crystal, space group, method, formation enthalpy [eV per atom]
Bi3SbGe2O10, P1, r2SCAN, -1.56